{"formula": "Ta3VN4O4", "sg": "Cm", "case": "-1.5% uniaxial strain parallel to [010]", "xc": "r2SCAN meta-GGA", "average volume per atom [Å^3/atom]": 12.9}
{"formula": "ordered In0.5Al0.5Sb", "sg": "P-4m2", "case": "-2.25% (001) biaxial strain", "xc": "GGA-PBE", "E_strained − E_unstrained [meV/atom]": 7.143, "⟨σ∥⟩ (tension positive) [GPa]": -1.587}
{"formula": "ordered HfSi0.75Ge0.25", "sg": "P2/m", "xc": "GGA-PBEsol", "remark": "doubtful: it includes the strain energy of another functional's geometry", "formation energy [eV/atom]": -0.52}
{"formula": "SnGe2SiO8", "sg": "Pm", "case": "-4.5% uniaxial strain along [010]", "xc": "HSE06@PBE", "calculated energy gap [eV]": 3.98}
{"formula": "ZrAsBr", "case": "two-dimensional crystal, εyy = +2.4%, other strain components zero, y in-plane and ⊥ shortest lattice vector", "xc": "GGA-PBEsol", "calculated Eg (direct) [eV]": 1.706}
{"formula": "WRu intermetallic", "sg": "P4/mmm", "xc": "GGA-PBE", "remark": "without LO-TO splitting", "maximum zone-center phonon frequency (no LO-TO splitting) [cm⁻¹]": 205}
{"formula": "tungsten hafnium silicide W5HfSi9", "sg": "Fmm2", "xc": "PET-OMat-S (machine-learned potential)", "average volume per atom [Å^3/atom]": 14.4}
{"formula": "HfWCN", "sg": "Pmn21", "xc": "PET-MAD-S 1.6 (machine-learned potential)", "remark": "without LO-TO splitting", "maximum zone-center phonon frequency (no LO-TO splitting) [cm⁻¹]": 681}